Relaxed structures from a DFT study of interstitial O near the interface of orthorhombic Hf0.5Zr0.5O2(100) on amorphous SiO2

They can include metastable forms and reference structures, such as a clean host or a free molecule. Learned potentials proposed many of the starting structures, and made any amorphous part.

A periodic cell (Hf50O349Si74Zr50, charge -1, net moment 1 μB), relaxed in HSE06:
523
Lattice="11.3553 11.343 0 -11.2586 11.343 0 0 0 25.8547" pbc="T T T"
O -1.618 7.985 0.037
O -1.565 19.317 0.025
O -0.099 10.248 0.055
O -0.051 21.585 0.06
O 2.887 6.001 0.167
O -6.351 7.642 0.245
O 4.96 7.641 0.246
O -4.518 12.399 0.187
O 6.798 12.402 0.16
O 2.936 17.339 0.171
O 0.349 6.783 0.334
O -4.04 8.843 0.263
O 7.272 8.843 0.265
O -1.949 13.219 0.276
O 9.367 13.215 0.273
O 0.399 18.117 0.326
O -8.85 10.918 0.396
O 2.454 10.926 0.379
O -6.358 15.474 0.412
O 4.963 15.483 0.401
Zr -2.19 4.12 0.955
Hf 1.099 4.974 0.968
Zr -8.847 13.173 0.97
Zr 2.46 13.17 0.962
Zr -2.146 15.46 0.957
Hf 1.146 16.309 0.964
Hf -7.746 9.291 1.084
Hf 3.562 9.305 1.085
Zr -0.013 8.593 1.22
Zr 0.037 19.926 1.216
Zr 4.649 5.835 1.311
Zr -4.474 10.683 1.301
Zr 6.836 10.692 1.283
Zr 4.697 17.177 1.314
Hf -3.082 7.396 1.417
Hf -0.8 11.942 1.442
Hf 10.508 11.936 1.446
Hf -5.35 14.12 1.373
Hf 5.964 14.122 1.357
Hf -3.031 18.733 1.411
O -0.397 3.708 1.847
O -2.517 10.744 1.756
O 8.79 10.741 1.752
O -7.02 12.955 1.798
O 4.291 12.96 1.784
O -0.35 15.043 1.843
O -4.718 6.206 1.881
O 1.859 8.459 1.895
O -4.665 17.538 1.874
O 1.908 19.794 1.898
O 2.011 3.4 2.443
O -5.992 10.085 2.422
O 5.322 10.085 2.408
O -3.573 14.663 2.434
O 2.059 14.746 2.44
O 7.733 14.667 2.426
O 0.927 1.087 2.475
O 0.977 12.428 2.459
O -2.424 5.607 2.591
O -1.403 7.926 2.576
O -2.37 16.947 2.588
O -1.355 19.267 2.571
O 3.194 5.579 2.656
O -7.155 7.912 2.674
O 4.151 7.912 2.667
O -0.284 10.229 2.697
O 6.523 12.363 2.731
O 3.244 16.925 2.663
O -0.232 21.569 2.697
O -4.788 12.36 2.754
O 0.701 6.146 2.938
O 0.75 17.488 2.939
O -3.824 8.697 2.963
O 7.487 8.68 2.965
O -8.296 10.738 3.044
O 3.016 10.74 3.021
O -5.969 15.389 3.001
O 5.336 15.392 2.993
O -1.518 1.626 3.1
O -1.47 12.97 3.103
Zr 0.252 2.844 3.625
Zr 2.419 7.321 3.626
Zr -6.668 11.848 3.632
Zr 4.646 11.853 3.62
Zr 0.298 14.187 3.62
Zr 2.467 18.666 3.631
Zr -4.253 5.116 3.658
Zr -2.041 9.69 3.74
Zr 9.265 9.688 3.736
Zr -4.199 16.456 3.659
Hf 3.425 4.073 4.021
Hf -1.006 6.296 4.026
Hf -5.659 8.59 3.982
Hf 5.651 8.585 3.968
Hf -10.055 10.88 3.999
Hf 1.258 10.874 3.986
Hf -3.311 13.15 4.029
Hf 7.994 13.151 4.019
Hf 3.47 15.419 4.021
Hf -0.956 17.639 4.027
O -0.966 4.239 4.523
O -5.472 6.534 4.48
O 5.831 6.529 4.469
O 1.259 8.793 4.507
O -3.199 11.101 4.538
O 8.094 11.099 4.521
O -7.754 13.33 4.47
O 3.549 13.333 4.454
O -0.915 15.583 4.522
O 1.305 20.138 4.508
O -6.244 10.343 5.041
O 5.062 10.337 5.021
O 0.556 12.62 5.024
O 0.508 1.284 5.053
O 2.756 5.809 5.115
O -1.739 8.088 5.062
O -3.958 14.898 5.058
O 7.34 14.898 5.054
O 2.8 17.159 5.125
O -1.685 19.435 5.064
O 1.676 3.548 5.217
O -2.832 5.816 5.225
O 1.724 14.894 5.227
O -2.784 17.164 5.22
O -7.353 8.078 5.274
O 3.95 8.068 5.264
O -0.585 10.37 5.279
O -5.058 12.63 5.341
O 6.226 12.634 5.31
O -0.542 21.715 5.269
O 0.19 6.532 5.71
O -4.335 8.821 5.67
O 6.967 8.819 5.664
O -8.841 11.089 5.728
O 2.479 11.091 5.703
O 9.217 13.362 5.735
O -6.571 15.6 5.706
O 4.732 15.611 5.702
O 0.234 17.876 5.717
O -2.08 13.367 5.752
Zr -2.2 4.072 6.3
Zr 4.572 6.334 6.285
Zr 0.073 8.621 6.283
Zr -4.457 10.884 6.302
Zr 6.845 10.886 6.283
Zr -8.953 13.149 6.3
Zr 2.333 13.14 6.278
Zr -2.152 15.423 6.303
Zr 4.615 17.69 6.295
Zr 0.129 19.98 6.279
Hf -3.185 7.418 6.603
Hf -7.668 9.683 6.633
Hf 3.632 9.664 6.61
Hf -0.903 11.968 6.621
Hf 10.418 11.977 6.625
Hf 5.896 14.222 6.644
Hf -3.14 18.773 6.599
Hf 1.362 5.128 6.654
Hf -5.402 14.216 6.668
Hf 1.407 16.482 6.665
O -4.889 6.237 7.116
O 1.91 8.565 7.14
O -4.832 17.586 7.102
O 1.974 19.883 7.123
O -0.372 3.986 7.168
O -2.633 10.835 7.185
O 8.678 10.822 7.165
O -7.122 13.081 7.175
O 4.164 13.1 7.165
O -0.317 15.333 7.171
O -1.413 7.948 7.645
O 5.388 10.226 7.634
O 0.865 12.478 7.592
O -1.361 19.315 7.65
O 0.834 1.148 7.652
O 3.14 5.656 7.676
O -5.905 10.234 7.657
O -3.629 14.779 7.714
O 7.661 14.773 7.711
O 3.189 17.006 7.696
O -2.544 5.687 7.847
O -0.28 10.215 7.835
O -2.481 17.04 7.837
O -0.195 21.575 7.825
O 1.986 3.397 7.892
O -7.043 7.984 7.878
O 4.249 7.967 7.862
O 6.541 12.491 7.917
O 2.024 14.744 7.931
O -4.745 12.508 7.983
O 0.756 6.262 8.334
O -3.79 8.571 8.316
O 7.519 8.553 8.321
O 3.049 10.833 8.348
O 0.801 17.629 8.339
O -1.559 1.73 8.353
O -8.25 10.815 8.384
O -1.49 13.113 8.414
O -6.005 15.315 8.4
O 5.283 15.3 8.408
Zr -4.374 5.219 8.918
Zr 2.498 7.402 8.904
Zr -2.087 9.72 8.892
Zr 9.261 9.737 8.875
Zr 4.758 11.999 8.91
Zr 0.219 14.227 8.95
Zr -4.316 16.562 8.908
Zr 2.534 18.8 8.89
Zr 0.176 2.883 8.952
Zr -6.53 11.99 8.977
Hf -1.083 6.386 9.207
Hf 1.215 10.805 9.161
Hf -10.089 10.886 9.224
Hf -1.052 17.773 9.188
Hf 3.424 4.042 9.331
Hf -5.605 8.712 9.292
Hf 5.695 8.671 9.264
Hf 7.961 13.27 9.296
Hf 3.461 15.398 9.342
Hf -3.33 13.27 9.357
O -5.606 6.613 9.686
O 5.689 6.589 9.667
O 1.222 8.758 9.668
O 1.264 20.157 9.656
O -1.022 4.347 9.806
O -0.93 15.718 9.824
O 8.073 11.184 9.86
O -7.738 13.334 9.928
O -2.994 11.281 9.961
O 3.552 13.318 9.953
O 0.667 12.55 10.105
O 0.546 1.258 10.226
O 2.759 5.806 10.246
O -1.71 8.125 10.23
O -6.132 10.47 10.247
O 5.099 10.458 10.205
O -1.67 19.523 10.235
O 2.773 17.19 10.252
O -2.903 5.942 10.41
O -0.592 10.348 10.367
O 7.322 15.028 10.407
O -3.937 15.06 10.403
O -2.842 17.333 10.397
O -0.568 21.77 10.356
O 1.561 3.565 10.503
O -7.416 8.22 10.549
O 3.872 8.178 10.554
O -5.06 12.796 10.628
O 6.165 12.803 10.564
O 1.648 14.897 10.619
O -2.114 2.181 10.89
O 6.894 8.901 10.941
O -4.27 8.956 10.927
O 0.028 6.499 11.032
O 4.691 15.66 11.043
O 0.066 17.938 11.001
O 2.292 10.865 11.117
O -2.087 13.563 11.137
O -6.592 15.622 11.053
O -9.031 10.913 11.15
Zr 0.108 8.614 11.446
Zr 4.499 17.777 11.448
Zr 0.153 20.068 11.441
Zr -2.275 4.232 11.481
Zr 4.454 6.382 11.454
Zr 2.224 12.902 11.498
Zr -2.212 15.641 11.495
Zr 6.568 10.956 11.565
Zr -9.029 13.083 11.605
Zr -4.55 10.967 11.674
Hf -1.255 11.754 11.654
Hf -3.075 7.544 11.836
Hf 10.276 11.966 11.761
Hf 1.269 16.634 11.84
Hf -3.035 18.941 11.826
Hf 1.229 5.137 11.962
O 8.523 10.881 12.006
Hf -5.305 14.401 12.139
Hf 5.931 14.4 12.091
O -4.931 6.397 12.153
O 6.393 6.387 12.157
O 1.775 8.29 12.336
Hf 3.327 9.477 12.32
Hf -7.973 9.571 12.302
O 1.848 19.653 12.284
O -0.48 3.907 12.544
O -0.388 15.353 12.51
O -2.825 11.1 12.57
O 0.331 12.842 12.601
O 0.555 1.504 12.735
O 2.963 5.957 12.812
O 3.04 17.189 12.817
O -1.426 8.191 12.892
O -0.341 10.34 12.938
O -7.636 12.441 12.915
O 3.541 12.406 12.947
O -1.359 19.555 12.884
O 2.246 3.429 12.966
O -2.527 5.796 12.978
O -2.455 17.203 12.973
O -0.316 21.713 12.974
O -6.12 10.422 13.081
O 5.126 10.41 13.068
O -5.056 12.61 13.147
O 6.162 12.578 13.078
O -6.691 7.759 13.183
O 4.634 7.767 13.183
O -3.718 15.186 13.215
O 7.441 15.193 13.204
O 1.945 14.643 13.269
O 9.598 13.099 13.396
Si 0.336 14.23 13.402
Si -0.406 2.584 13.518
O -4.015 8.301 13.518
O 7.293 8.326 13.517
Si -5.203 7.261 13.568
Si 6.12 7.263 13.562
O 4.592 14.781 13.58
O -6.502 14.856 13.657
O 0.79 5.835 13.827
Si -6.381 11.893 13.779
Si 4.843 11.877 13.761
O 0.845 17.222 13.764
Si -0.978 9.301 14.015
Si -0.914 20.636 14.03
Si -3.504 5.169 14.133
Si -3.403 16.542 14.135
O -8.595 9.906 14.18
O 2.712 9.886 14.192
Si 3.256 3.572 14.251
Si 2.27 6.152 14.337
Si 2.321 17.499 14.309
Si 3.216 14.879 14.375
O -4.814 6.051 14.615
O -4.724 17.406 14.613
O 0.293 8.765 14.837
O 0.362 20.096 14.835
O -0.215 14.039 14.858
O 0.12 2.84 14.991
O 2.984 4.928 15.106
O -2.113 9.608 15.129
O 9.2 9.614 15.128
O 2.506 7.47 15.221
Si 1.866 8.959 15.191
O 2.943 16.261 15.156
O 2.583 18.815 15.181
Si 1.935 20.307 15.18
O 4.827 12.044 15.384
O -6.441 12.059 15.403
O -8.32 13.757 15.362
O -2.613 4.995 15.472
O 2.928 13.728 15.481
O -2.524 16.375 15.479
O -10.809 11.7 16.042
O 0.387 11.656 15.986
Si -0.201 13.136 16.193
Si -0.079 1.864 16.253
Si -7.135 13.244 16.313
O -1.777 7.354 16.447
Si 4.171 13.192 16.357
O -6.167 14.54 16.539
O 5.14 14.494 16.541
O -1.716 18.732 16.48
O -1.666 1.721 16.571
Si -2.09 8.941 16.618
O -1.753 12.968 16.599
Si -2.027 20.321 16.634
Si -1.893 5.766 16.716
O 1.777 9.585 16.707
Si -1.835 17.145 16.737
O 1.848 20.902 16.705
O -0.507 5.005 17.074
O -0.444 16.387 17.08
Si 0.531 10.513 17.15
Si 0.631 21.866 17.165
O 0.596 14.002 17.3
O 7.578 14.406 17.329
O -3.516 9.136 17.42
O 7.807 9.172 17.436
O -0.865 9.692 17.392
O -3.751 14.446 17.375
O -0.792 21.077 17.38
O 0.637 2.66 17.465
O -7.6 12.811 17.821
Si 8.823 13.539 17.837
Si 6.119 14.905 17.758
Si -5.22 14.951 17.771
O 3.74 12.748 17.862
Si -2.546 13.534 17.88
O -2.685 5.586 18.098
Si -0.16 15.171 18.125
O -2.631 16.936 18.111
Si -0.204 3.842 18.175
O -5.166 16.526 18.176
O 6.15 16.478 18.166
O 0.823 11.358 18.506
O -10.423 11.307 18.551
O 8.246 12.257 18.621
O -1.558 3.125 18.747
O -3.133 12.286 18.701
O -1.501 14.453 18.72
Si -4.229 8.913 18.885
Si 7.096 8.937 18.902
Si -3.969 5.81 19.007
O 5.638 14.06 19.049
Si -3.918 17.177 19.017
O -5.717 14.107 19.054
O -5.842 9.062 19.174
O 5.482 9.066 19.198
O -4.008 7.381 19.298
O 7.338 7.406 19.311
Si -7.045 13.223 19.305
Si 4.313 13.185 19.334
O 0.735 15.669 19.346
O 0.649 4.392 19.396
O 1.326 6.93 19.727
O 1.35 18.231 19.704
O -3.516 9.957 19.892
O 7.793 9.993 19.906
Si 0.323 10.957 19.988
Si -2.799 11.395 19.998
Si 8.524 11.427 19.97
Si 0.372 22.265 20.012
O 0.6 9.39 20.062
O -6.627 11.892 20.098
O 4.734 11.862 20.13
O 0.594 20.686 20.096
O -1.233 11.21 20.156
O 10.082 11.223 20.17
O -3.829 5.075 20.432
Si 1.183 5.476 20.418
O -8.219 8.732 20.414
O -7.982 14.036 20.37
O 3.368 14.007 20.38
O -3.792 16.429 20.436
Si 1.229 16.768 20.386
O 3.116 8.754 20.459
Si 1.581 8.265 20.603
Si -6.613 8.811 20.601
Si 4.723 8.808 20.63
Si 1.61 19.565 20.585
O 2.694 16.427 20.936
O 2.644 5.117 20.965
O 1.055 11.785 21.147
O -10.255 11.745 21.174
O 8.02 12.296 21.212
O -6.173 15.687 21.247
O 5.144 15.702 21.226
O -3.274 12.212 21.281
Si 3.566 3.903 21.441
O -6.113 7.473 21.365
O 5.22 7.457 21.373
Si 3.634 15.238 21.436
O 0.195 5.575 21.698
O -6.234 9.972 21.667
O 5.109 9.955 21.712
Si -6.59 11.535 21.68
Si 4.745 11.515 21.715
Si -4.666 15.963 21.707
Si 6.644 15.979 21.707
O 0.251 16.858 21.678
O 1.071 7.992 22.122
O 1.142 19.269 22.111
O -4.002 14.607 22.257
O 7.287 14.629 22.292
O -7.991 11.771 22.391
O 3.322 11.753 22.383
Si -4.024 13.013 22.425
Si 7.296 13.031 22.418
O -5.531 12.445 22.49
O 5.8 12.432 22.521
Si -9.563 11.977 22.594
Si 1.75 11.987 22.576
O -4.798 5.797 22.834
O -4.746 17.112 22.848
Si 0.519 17.956 22.847
Si 0.463 6.672 22.861
Si -5.838 7.04 22.903
Si 5.484 7.021 22.913
O 3.349 3.643 23.032
O 3.425 14.99 23.028
O 1.378 2.107 23.183
O 1.448 13.463 23.166
O 4.109 6.679 23.67
O -0.895 6.801 23.715
O -10.059 10.897 23.704
O 1.237 10.914 23.686
O 4.149 18.024 23.666
O -0.84 18.105 23.699
O -5.141 8.237 23.763
O 6.188 8.216 23.771
O -3.207 12.732 23.797
O 8.136 12.737 23.775
O 1.631 6.252 23.873
O 1.68 17.55 23.875
Si 2.559 14.183 24.144
Si 2.493 2.836 24.15
Si 2.852 6.953 24.687
Si 2.891 18.282 24.684
O -7.96 13.073 24.989
O 3.357 13.073 24.981
O 2.694 8.479 25.183
O 2.728 19.808 25.183
Si -1.108 6.449 25.298
Si -5.424 8.677 25.274
Si 5.889 8.671 25.274
Si -10.156 11.081 25.289
Si 1.145 11.09 25.274
Si -3.336 13.238 25.299
Si 7.989 13.239 25.281
Si -1.057 17.779 25.289
O 1.863 3.574 25.505
O -0.618 4.805 25.543
O 1.921 14.916 25.498
O -0.57 16.137 25.544
O 7.505 14.74 25.645
O -6.094 10.098 25.665
O 5.22 10.096 25.653
O -3.817 14.739 25.659
O 0.594 1.203 25.805
O -2.656 5.897 25.838
O 0.638 12.554 25.792
O -2.607 17.233 25.832
